Calculated properties

Within PET-OMat-S (machine-learned potential), CaY2Te2Se2 (space group P2/m, #10) is found to have a heat of formation of -1.71 eV per atom.